Computed values

formula & symmetry & system & method & remark & result \\
\hline
marcasite-type RuP$_2$ & Pnnm & - & r2SCAN & doubtful & hole effective mass (harmonic mean over directions) 0.340 m₀ \\
orthorhombic strontium titanium oxide (SrTiO$_3$) & Amm2 & keeping the BaTiO$_3$ lattice & PBE & - & hole effective mass (harmonic mean over directions) 1.373 m₀ \\
orthorhombic Y$_3$BiO$_4$Se$_2$ & Amm2 & +1% (010) biaxial strain, out-of-plane dimension fixed & r²SCAN+rVV10 & doubtful: the k-points may have missed a band edge, or a crossing of bands & hole effective mass (harmonic mean over directions) 0.732 m₀ \\
rhombohedral lithium aluminum sulfide (LiAlS$_2$) & R-3m & - & LDA & - & hole effective mass (harmonic mean over directions) 0.633 m₀; shear modulus (VRH average) 52.10 GPa; E$_{Hill}$ 125.5 GPa; C11 177.9 GPa; C12 42.26 GPa \\
trigonal indium bismuth sulfide (InBiS$_2$) & P3m1 & - & r2SCAN & - & hole effective mass (harmonic mean over directions) 0.588 m₀ \\
rhombohedral scandium gallium oxide (ScGaO$_3$) & R32 & keeping the InGaO$_3$ lattice & LDA & doubtful & hole effective mass (harmonic mean over directions) 1.192 m₀ \\
orthorhombic magnesium zinc selenide (Mg$_3$Zn$_2$Se$_5$) & Immm & - & PBEsol & doubtful & hole effective mass (harmonic mean over directions) 0.430 m₀ \\
orthorhombic GeF$_2$ & P2$_1$2$_1$2$_1$ & +4.5% strain along the [001] axis, no transverse cell relaxation & PBE & - & hole effective mass (harmonic mean over directions) 2.282 m₀ \\